Simulation summary

Task: estimate the DFT (PBEsol) result for a hexagonal ordered Hf₀.₅Zr₀.₅N(112̄0) slab (space group P6̄m2) (t_film = 6.3 Å).
Answer: surface energy per unit area 2.77 J m⁻²

Q: What does HSE06 hybrid DFT give for S substituting for Br in H2Cd2O2BrCl (space group P3m1) (11.1% S)?
A: The calculated max. energy gap near EF is 2.135 eV, the calculated energy gap between occupied and unoccupied states is 0.000 eV, the net spin magnetic moment per cell is 1 Bohr magnetons and the maximum spin magnetic moment on a single atom is 0.485 Bohr magnetons.

Q: What does PBE+D3(BJ) give for Cl substituting for S in MoTaS2Se2 (space group P-6m2) (1 in 8)?
A: The energy of substitution is -0.47 eV.

Q: What does HSE06@PBE give for a 2D slab of 3R-MoSe₂ (space group R3m) (number of layers: 3)?
A: The calculated direct gap Eg,dir is 2.015 eV.
Experimentally, bulk MoSe2 (2H, P63/mmc) has a smallest direct gap of 1.69 eV (single crystal, 77 K, A exciton series limit, E perpendicular to c, exciton absorption series).

Q: What does HSE06 hybrid DFT give for rhombohedral AlInO₃ (space group R3c)?
A: The calculated max. energy gap near EF is 4.084 eV and the calculated energy gap between occupied and unoccupied states is 4.084 eV.

Task: estimate the DFT (PBEsol) result for rhombohedral ordered AlSb₀.₅P₀.₅ (space group R3m).
Answer: cell parameter a 4.102 Å, cell parameter along the c axis 20.22 Å, ρ_calc 3.495 g/cm^3, mean nearest-neighbour (NN) spacing 2.449 Å and shortest interatomic distance 2.374 Å

Q: What does DFT (PBE) give for monoclinic ordered GaP₀.₈₇₅Sb₀.₁₂₅ (space group Cm)?
A: The average distance from Ga to its 4 nearest neighbors is 2.424 Å.

Task: estimate the DFT-LDA result for Bi incorporated on the Se sublattice in tetragonal Pb₃S₂Se (space group I4/mmm) (substitution level 1/5) (remark: doubtful: it includes the strain energy of another functional's geometry).
Answer: energy of substitution 2.25 eV

Q: What does r2SCAN meta-GGA give for neutral Cd on the As site (8-fold site) in rhombohedral RbCd₄As₃ (space group R3̄m) (supercell size: 32 atoms)?
A: The density of electronic states g(E) within roughly 0.4 eV on either side of the Fermi level is 0.110 states/eV per atom.

Q: What does DFT (PBE) give for a rhombohedral Y₂TeO₆(101̄1) slab (space group R3̄) (t_film = 19.5 Å)?
A: The VBM depth below vacuum is 5.93 eV.

Q: What does MACE-MPA-0 (machine-learned potential) give for orthorhombic RuCuAl₂ (space group Cmme)?
A: The enthalpy of formation is -0.52 eV atom⁻¹.

Task: estimate the HSE06@PBE result for a sheet of In3GaTeSe3 (space group Cm) (2 layers).
Answer: calculated band gap 1.56 eV